## LiAu2Sb (Pmmn, No. 59)
r2SCAN, from the Fermi surface results
mean plasma frequency: 3.71 eV

## BiSb2As (P4mm)
r2SCAN+rVV10, from the Fermi surface results
mean plasma frequency: 2.34 eV

## Sn3AsTe2 (P-3m1, No. 164)
r2SCAN+rVV10, from the Fermi surface results
mean plasma frequency: 4.70 eV

## Cu4CdSn (F-43m, No. 216)
r2SCAN, from the Fermi surface results
mean plasma frequency: 5.47 eV

## Nb2S (P4/mmm, No. 123)
r2SCAN, from the Fermi surface results
mean plasma frequency: 3.45 eV

## CuAg2Zn3 (P-62m, No. 189)
r2SCAN, from the Fermi surface results
mean plasma frequency: 6.50 eV

## Pt2Cu4Zn (C2/m)
r2SCAN, from the Fermi surface results
mean plasma frequency: 6.11 eV

## Nb4NiP (P4/mcc, No. 124)
r2SCAN+rVV10, from the Fermi surface results
mean plasma frequency: 2.94 eV